Simulation summary

| Formula | Space group | System | Functional | Remark | Result | observed |
|---|---|---|---|---|---|---|
| TaPd | #129 | (001)-plane biaxial strain: +3% | PET-OMat-S (machine-learned potential) | - | lowest optical phonon frequency at Γ (imaginary shown as negative) 117.6 1/cm | - |
| AsSCl | #11 | - | MACE-MPA-0+D3(BJ) (machine-learned potential) | - | lowest optical phonon frequency at Γ (imaginary shown as negative) -74.28 1/cm | - |
| MgCd3HgSe5 | #160 | - | PET-OMat-S+D3(BJ) (machine-learned potential) | - | lowest optical phonon frequency at Γ (imaginary shown as negative) 19.53 1/cm; κ_l,avg (300 K) 1.526 W m-1 K-1; lattice contribution to the thermal conductivity normal to the c axis at 300 K 1.871 W m-1 K-1; c-axis component of the lattice thermal conductivity tensor at 300 K 0.835 W m-1 K-1; lattice thermal conductivity (κ_xx + κ_yy + κ_zz)/3 at 300 K with one isotope per element 1.552 W m-1 K-1 | - |
| RbLaIn2I6 | #146 | - | PET-MAD-S 1.6 (machine-learned potential) | - | lowest optical phonon frequency at Γ (imaginary shown as negative) 21.31 1/cm | - |
| BaPdZn2Si | #107 | - | DFT (r2SCAN) | - | lowest optical phonon frequency at Γ (imaginary shown as negative) 78.69 1/cm | - |
| K2Ca2BiAs | #99 | (001)-plane biaxial strain: +0.75% | DFT-PBEsol | - | lowest optical phonon frequency at Γ (imaginary shown as negative) 41.92 1/cm | - |
| Cu2TeI6 | #148 | - | optB88-vdW | - | lowest optical phonon frequency at Γ (imaginary shown as negative) 33.34 1/cm | - |
| KHCl2 | #140 | - | r²SCAN+D3(BJ) | - | lowest optical phonon frequency at Γ (imaginary shown as negative) 57.25 1/cm; one-third of the trace of the high-frequency dielectric tensor 2.503; direction-averaged n(0) 1.582; refractive index difference n_e − n_o -0.130 | - |
| Na2MgCl4 | #65 | - | r²SCAN+D4 | - | lowest optical phonon frequency at Γ (imaginary shown as negative) 89.46 1/cm; one-third of the trace of the high-frequency dielectric tensor 2.409; direction-averaged n(0) 1.552 | Na2MgCl4 (Pbam): refractive index 1.579 (at 589 nm, least principal value) |
| VIrRh | #194 | - | SevenNet-0 (machine-learned potential) | - | lowest optical phonon frequency at Γ (imaginary shown as negative) -27.12 1/cm | - |
| HgZn2S3 | #5 | - | DFT-PBEsol | - | lowest optical phonon frequency at Γ (imaginary shown as negative) 45.60 1/cm; one-third of the trace of the high-frequency dielectric tensor 8.747; κ_l,avg (300 K) 3.049 W m-1 K-1; lattice thermal conductivity (κ_xx + κ_yy + κ_zz)/3 at 300 K with one isotope per element 3.079 W m-1 K-1; direction-averaged n(0) 2.958 | - |
| TiNbCoSi2 | #119 | at a pressure of 7.5 GPa | hybrid DFT (HSE06) | - | lowest optical phonon frequency at Γ (imaginary shown as negative) 120.1 1/cm | - |
| Sr3Ca3Pt3Ag2Au | #5 | (100)-plane biaxial strain: -1.2% | DFT-PBEsol | - | lowest optical phonon frequency at Γ (imaginary shown as negative) 48.04 1/cm | - |
| MgPb5SSe5 | #10 | - | PET-OMat-S (machine-learned potential) | - | lowest optical phonon frequency at Γ (imaginary shown as negative) 11.56 1/cm | - |
| reidite (ZrSiO4) | I41/a | +2.4% biaxial strain in the (001) plane | PET-OMAD-S+D3(BJ) (machine-learned potential) | - | lowest optical phonon frequency at Γ (imaginary shown as negative) 195.1 1/cm | - |
| LaAl2Si2 | P-3m1 | - | HISS | - | lowest optical phonon frequency at Γ (imaginary shown as negative) 139.7 1/cm | - |
| AgAuZnGeTe4 | #82 | lattice fixed to that of AgAuCdGeTe4 | DFT-PBEsol | - | lowest optical phonon frequency at Γ (imaginary shown as negative) 29.84 1/cm | - |
| Li2CdSiSe2STe | #8 | (001)-plane biaxial strain: +0.8% | DFT (r2SCAN) | - | lowest optical phonon frequency at Γ (imaginary shown as negative) 55.10 1/cm; one-third of the trace of the high-frequency dielectric tensor 5.434; direction-averaged n(0) 2.331 | - |
| zinc-blende CdSe | - | ε_[110] = -3%, uniaxial | DFT-PBEsol | - | lowest optical phonon frequency at Γ (imaginary shown as negative) 166.8 1/cm | - |
| GaAs | #107 | - | GAM | - | lowest optical phonon frequency at Γ (imaginary shown as negative) 114.6 1/cm | - |
| Mg3BN3 | #194 | - | rVV10 | - | lowest optical phonon frequency at Γ (imaginary shown as negative) 52.07 1/cm | - |
| Nb3ReS8 | #160 | - | GFN1-xTB (tight binding) | doubtful: it relaxed to a cell whose proportions differ from the given one's by over 8% | lowest optical phonon frequency at Γ (imaginary shown as negative) 97.46 1/cm | - |
| V8Rh | #139 | ε_[001] = +2.4%, uniaxial | DFT (r2SCAN) | - | lowest optical phonon frequency at Γ (imaginary shown as negative) 142.1 1/cm | - |
| Mg2PbSiPAs3 | P1 | - | DFT-PBEsol | - | lowest optical phonon frequency at Γ (imaginary shown as negative) 56.48 1/cm | - |
| Sn4SSe2Te | Cmmm | on the lattice of Pb4SSe2Te | DFT-PBEsol | - | lowest optical phonon frequency at Γ (imaginary shown as negative) -61.98 1/cm | - |
| CrPd4 | #87 | - | hybrid DFT (HSE06) | not the ground state | lowest optical phonon frequency at Γ (imaginary shown as negative) -255.0 1/cm | - |
| V2B3 | Cmcm | +3% uniaxial strain along [100], other dimensions held | PET-OMat-S (machine-learned potential) | - | lowest optical phonon frequency at Γ (imaginary shown as negative) 176.6 1/cm | - |
| VTaGe4 | #12 | at a pressure of 20 GPa | hybrid DFT (HSE06) | - | lowest optical phonon frequency at Γ (imaginary shown as negative) 161.2 1/cm | - |
| rock-salt TiC | #225 | ε_[110] = +1.5%, uniaxial | GFN1-xTB (tight binding) | - | lowest optical phonon frequency at Γ (imaginary shown as negative) 358.9 1/cm | - |
| LiMgPtSb | #216 | - | PET-MAD-S 1.6 (machine-learned potential) | - | lowest optical phonon frequency at Γ (imaginary shown as negative) 85.71 1/cm | - |
| BP | #187 | -3% uniaxial deformation along [1-100], cell otherwise fixed | DFT (LDA) | - | lowest optical phonon frequency at Γ (imaginary shown as negative) 39.97 1/cm | - |
| Ba2Mg2SeS3 | Pmm2 | +1% uniaxial strain along [001] | DFT (r2SCAN) | - | lowest optical phonon frequency at Γ (imaginary shown as negative) 48.66 1/cm; one-third of the trace of the high-frequency dielectric tensor 4.706; direction-averaged n(0) 2.169 | - |